We ran HSE06 on Bi2Na2SrZn (space group No. 166) and found that its net magnetic moment is 0.00 μB/atom.

We ran r2SCAN+rVV10 on aluminum thiophosphate (space group I$\bar{4}$) and found that its theoretical least direct gap is 2.96 eV.

When BaNbS$_{3}$ (space group P6$_{3}$/mmc) is calculated with r²SCAN, the density is 4.57 g/cm³, the energy above competing phases is 18 meV/atom, the cohesive energy is 5.21 eV/atom and the states at Fermi level is 0.27 per eV per atom.

We ran r2SCAN+rVV10 on NaSnP (space group R3m) and found that its volume is 25.6 Å³/atom.